[LAK] Mg10TlGa [C2], -3% biaxial strain in the (001) plane (remark: doubtful): E(ε) − E(0) = 9.085 meV/atom
[PET-OMat-S (machine-learned potential)] IrNi₃Ge₂Si₂ [#6], +2% (001) biaxial strain: E(ε) − E(0) = 7.144 meV/atom, average of the two in-plane principal stresses (tension taken as positive) = 4.088 GPa
[DFT (LDA)] ordered Ga₀.₅Al₀.₅As₀.₅Sb₀.₅ [#160], (0001) biaxial strain, ε∥ = +2.4%, ε⊥ = 0: E(ε) − E(0) = 12.59 meV/atom, average of the two in-plane principal stresses (tension taken as positive) = 3.246 GPa
[MACE-MPA-0 (machine-learned potential)] MnTiO3 [R3c], -0.75% biaxial strain in the (0001) plane: E(ε) − E(0) = 1.342 meV/atom, average of the two in-plane principal stresses (tension taken as positive) = -2.497 GPa
[MACE-MPA-0 (machine-learned potential)] In₂AlAs₃ [#6], under uniaxial strain of +1.2% in the [100] direction: E(ε) − E(0) = 0.807 meV/atom, applied uniaxial stress (σ > 0 for tension) = 0.788 GPa
[DFT-PBE] In₃Sb₂As [#156], [0001], [112̄0] shear strain component = +0.75%: E(ε) − E(0) = 0.111 meV/atom, shear stress component = 0.135 GPa
[EAM (force field)] L12 FeNi₃, under uniaxial strain of +1.5% in the [111] direction: E(ε) − E(0) = 3.777 meV/atom, applied uniaxial stress (σ > 0 for tension) = 7.476 GPa
[DFT-PBE] ordered Cs₀.₅Rb₀.₅CdF₃ [#225], under uniaxial strain of -2% in the [111] direction: E(ε) − E(0) = 1.370 meV/atom, applied uniaxial stress (σ > 0 for tension) = -1.034 GPa
[MEAM (force field)] MnFe₂Co₄Ni₅ [#47], under uniaxial strain of +3.6% in the [001] direction, other dimensions fixed: E(ε) − E(0) = 11.80 meV/atom, applied uniaxial stress (σ > 0 for tension) = 9.043 GPa
[DFT-PBE] BaAg₂ZrTe₄ [#35], under uniaxial strain of +3% in the [100] direction, other dimensions fixed: E(ε) − E(0) = 3.708 meV/atom, applied uniaxial stress (σ > 0 for tension) = 1.094 GPa
[SevenNet-0 (machine-learned potential)] Ti2NbVS8 [Pmmm], +3% shear strain between [010] and [100]: E(ε) − E(0) = 2.031 meV/atom, shear stress component = 1.104 GPa
[PET-OMAD-S (machine-learned potential)] Hf2ZrTiO8 [P-42m], -1.5% biaxial strain in the (001) plane, other dimensions held: E(ε) − E(0) = 8.361 meV/atom, average of the two in-plane principal stresses (tension taken as positive) = -8.810 GPa
[PET-OMat-S+D3(BJ) (machine-learned potential)] ZnTiO3 [Pna21], +1.5% biaxial strain in the (001) plane: E(ε) − E(0) = 3.950 meV/atom, average of the two in-plane principal stresses (tension taken as positive) = 3.905 GPa
[MACE-MPA-0 (machine-learned potential)] CoVO₄ [#65], +1% (100) biaxial strain: E(ε) − E(0) = 1.891 meV/atom, average of the two in-plane principal stresses (tension taken as positive) = 2.929 GPa
[PET-MAD-S 1.6 (machine-learned potential)] InSbTe₃, 2D sheet, εxx = +2%, other strain components zero, x ∥ shortest lattice vector: E(ε) − E(0) = -0.261 meV/atom, uniaxial membrane stress (negative in compression) = 0.116 N/m
[MACE-MPA-0 (machine-learned potential)] ordered Zr₀.₂₅Ti₀.₇₅Si₀.₇₅Ge₀.₂₅ [#6], +2.4% (001) biaxial strain: E(ε) − E(0) = 13.15 meV/atom, average of the two in-plane principal stresses (tension taken as positive) = 5.435 GPa
[PET-MAD-S 1.6 (machine-learned potential)] NbMoS₄, 2D sheet, uniaxially strained in-plane by +1.5%, normal to a shortest lattice vector: E(ε) − E(0) = 1.886 meV/atom, uniaxial membrane stress (negative in compression) = 1.304 N/m
[DFT-PBEsol] PbSiGe₆ [#38], under uniaxial strain of -0.8% in the [010] direction: E(ε) − E(0) = 0.420 meV/atom, applied uniaxial stress (σ > 0 for tension) = -0.758 GPa
[SevenNet-l3i5 (machine-learned potential)] ordered Ga₀.₅Al₁.₅O₃ [#146], (0001) biaxial strain, ε∥ = +2.4%, ε⊥ = 0: E(ε) − E(0) = 17.65 meV/atom, average of the two in-plane principal stresses (tension taken as positive) = 12.39 GPa
[DFT-PBEsol] ordered Ge₀.₁₂₅Si₀.₈₇₅ [#12], -1.5% (010) biaxial strain: E(ε) − E(0) = 5.841 meV/atom, average of the two in-plane principal stresses (tension taken as positive) = -3.072 GPa
[PET-MAD-S 1.6 (machine-learned potential)] WC-type NbN, under uniaxial strain of -1% in the [0001] direction: E(ε) − E(0) = 1.985 meV/atom, applied uniaxial stress (σ > 0 for tension) = -5.800 GPa
[MACE-MPA-0 (machine-learned potential)] FeCoPt₂B₄ [#6], +1.6% (100) biaxial strain (remark: doubtful: it relaxed to a cell whose proportions differ from the given one's by over 8%): E(ε) − E(0) = 3.212 meV/atom, average of the two in-plane principal stresses (tension taken as positive) = 3.172 GPa
[DFT-PBE] Mg6SeTe5 [P3m1], +3.6% shear strain between [1-100] and [0001]: E(ε) − E(0) = 1.480 meV/atom, shear stress component = 0.399 GPa
[SevenNet-0 (machine-learned potential)] tetragonal PbTiO3 [P4mm], -2.25% uniaxial strain along [001], other dimensions held: E(ε) − E(0) = 0.777 meV/atom, applied uniaxial stress (σ > 0 for tension) = -0.753 GPa
[DFT-PBE] inverse spinel MgGa₂O₄ [#74], under uniaxial strain of -2.4% in the [010] direction, other dimensions fixed: E(ε) − E(0) = 6.170 meV/atom, applied uniaxial stress (σ > 0 for tension) = -7.985 GPa
[PET-OMat-S (machine-learned potential)] Mn₃ZnN [#221], -2% (001) biaxial strain: E(ε) − E(0) = 7.952 meV/atom, average of the two in-plane principal stresses (tension taken as positive) = -6.559 GPa
[non-SCC DFTB (tight binding)] SiO₂ [#227], under uniaxial strain of +1.2% in the [111] direction: E(ε) − E(0) = 1.545 meV/atom, applied uniaxial stress (σ > 0 for tension) = 2.552 GPa
[Tersoff (force field)] Ge [P43212], +1.5% uniaxial strain along [110]: E(ε) − E(0) = 1.006 meV/atom, applied uniaxial stress (σ > 0 for tension) = 0.988 GPa
[PET-OMat-S (machine-learned potential)] TiVP₂S₆, 2D sheet, strained +1.6% along both in-plane axes: E(ε) − E(0) = 3.979 meV/atom, average in-plane stress (tensile positive) = 1.273 N/m
[GFN1-xTB (tight binding)] AlB₃N₃P [#8], +2% (001) biaxial strain: E(ε) − E(0) = 7.602 meV/atom, average of the two in-plane principal stresses (tension taken as positive) = 5.731 GPa
[PET-MAD-S 1.6 (machine-learned potential)] ordered IrGe₀.₅Si₀.₅ [#4], +1.5% (001) biaxial strain: E(ε) − E(0) = 4.743 meV/atom, average of the two in-plane principal stresses (tension taken as positive) = 3.467 GPa
[AM05] 4H-ZnS [P63mc], -1.6% biaxial strain in the (0001) plane: E(ε) − E(0) = 5.400 meV/atom, average of the two in-plane principal stresses (tension taken as positive) = -2.668 GPa